Simulation summary

According to DFT (PBE), Li$_2$TaNbO$_6$ in Pmm2, #25 has an average volume per atom of 12.7 A^3/atom.

At the DFT (PBEsol) level, a 2D form of InS (-0.75% biaxial strain in its plane) (remark: without LO-TO splitting) shows a top zone-centre optical mode of 296 1/cm.

According to PET-MAD-S 1.6 (machine-learned potential), InAlPSb in P3m1, #156 (-2% biaxial strain in the (11-20) plane) has a ΔE vs. the undeformed cell of 7.197 meV per atom and a mean biaxial stress (tension positive) of -2.147 GPa.

At the DFT (PBEsol) level, HfTi$_3$O$_8$ in R$\bar{3}$m, #166 shows a computed E$_g$ of 1.35 eV.

At the WC level, PdPt$_2$Co$_3$O$_6$ in C2/m, #12 (at 8 GPa) shows a computed E$_g$ of 0.00 eV.

According to DFT (PBEsol), WMoN2 in P-3m1 (+0.8% biaxial strain in the (0001) plane) has a computed E$_g$ of 0.00 eV.

According to DFT (PBEsol), chalcopyrite AgInSe2 in I-42d (+2% biaxial strain in the (001) plane) has an a of 6.183 Å, a length of lattice vector c of 11.52 Å, a mass density of 5.741 g cm⁻³, an average distance from each atom to its closest neighbor of 2.616 Å, a smallest first-neighbour distance of silver of 2.621 Å and a distance from silver to the furthest atom in its first coordination sphere of 2.621 Å. As measured, unstrained AgInSe2 (chalcopyrite, I-42d) has a = 6.095, c = 11.69 Å (298 K) and a density of 5.82 g/cm³ (298 K).

At the DFT (PBEsol) level, Cs$_2$WI$_6$ in Fm$\bar{3}$m, #225 shows a bulk modulus B of 13 GPa.

At the DFT (PBEsol) level, SnWO$_5$ in Pm, #6 (+1% biaxial strain in the (001) plane) (remark: doubtful) shows an average electron effective mass of 0.48 m₀.

At the DFT (PBEsol) level, Ga$_3$AlN$_4$ in Pm, #6 (at 20 GPa) (remark: doubtful) shows a hole eff. mass (directional harmonic avg.) of 0.634 m₀.

At the DFT (PBE) level, Cd$_3$GaN in Pm$\bar{3}$m, #221 shows a Poisson's ratio (Hill) of 0.408, a longitudinal acoustic velocity (polycrystalline average) of 3.341 km s⁻¹, a polycrystalline transverse sound velocity of 1.316 km s⁻¹ and a Θ$_D$ (elastic) of 163.2 K.

At the r2SCAN meta-GGA level, CoWP in Pnma, #62 shows an a of 5.757 Å, a length of lattice vector b of 3.729 Å, a length of lattice vector c of 6.686 Å, a mass density of 12.67 g cm⁻³, an average distance from each atom to its closest neighbor of 2.232 Å and a smallest first-neighbour distance of cobalt of 2.168 Å.

At the r2SCAN meta-GGA level, BaCaZr$_2$O$_6$ in P4/mmm, #123 shows a formation energy of -3.50 eV per atom.

At the DFT (PBEsol) level, NbMoO5 in Amm2 (-1% uniaxial strain along [001]) shows a computed E$_g$ of 0.00 eV.

At the r²SCAN+D3(BJ) level, LiBiCl$_4$ in C2/m, #12 shows a computed minimum direct band gap of 3.450 eV.

According to r2SCAN meta-GGA, HfTaNb$_4$N$_6$ in Pm, #6 has a smallest first-neighbour distance of niobium of 2.186 Å and a distance from niobium to the furthest atom in its first coordination sphere of 2.253 Å.